First-principles data

PBEsol predicts that a freestanding sheet of MoReS4 has a density of states within about 0.2 eV of the Fermi level of 0.503 states/eV per atom.
MS-B86bl predicts that Y2NiAl4Ge2 [I4/mmm] (-3.6% biaxial strain in the (110) plane) has a density of states within about 0.2 eV of the Fermi level of 0.344 states/eV per atom.
PBEsol predicts that La2CuAu3In4 [P-4m2] (remark: doubtful) has a density of states within about 0.2 eV of the Fermi level of 0.588 states/eV per atom.
PBEsol predicts that Fe3VZr2 [R-3m, #166] (120° magnetic order) has a density of states within about 0.2 eV of the Fermi level of 1.160 states/eV per atom, a largest spin moment on one atom of 0.032 μB and an energy relative to the parallel start of 20.88 meV per Fe atom.